First-principles data

DFT-HSE06 predicts that ZnMg3Se2Te2 (R3m, no. 160) (remark: without LO-TO splitting) has a highest optical phonon frequency at Γ of 316 1/cm.